First-principles data

r2SCAN molecular dynamics run on clean Si(100)-p(2×2) (buckled dimers) + 5.1 HF/nm², recoil ejection of H from the surface, outermost H atom with 1 H-Si bond to the surface, 3.707 eV recoil along the outward surface normal, 1.18 nm² cell, 0 K, single trajectory finished: backward pull on the H atom 2.14 fs into the trajectory = 3.01 eV/Å, backward pull on the H atom 4.98 fs into the trajectory = 2.45 eV/Å, backward pull on the H atom 9.32 fs into the trajectory = 0.77 eV/Å, backward pull on the H atom 15.59 fs into the trajectory = 0.31 eV/Å